Ge3C (space group No. 156), (11-20) surface, 9.1 Å film; LDA (remark: doubtful: it includes the strain energy of another functional's geometry); specific surface energy 0.60 J/m^2
NaCl-type hafnium monocarbide, (1 1 0) surface, 8.1 Å film; LDA; specific surface energy 4.10 J/m^2 [lab value: HfC (phase not stated): mean surface energy = 1.825 J/m² (1773 K, multiphase equilibrium)]
ullmannite-type PdSbS (space group No. 198), (0 0 1) surface, 6.3 Å film; GGA-PBE; specific surface energy 0.45 J/m^2
ScGaN2 (space group No. 156), (11-20) surface, 6.7 Å film; LDA (remark: doubtful: it includes the strain energy of another functional's geometry); specific surface energy 1.69 J/m^2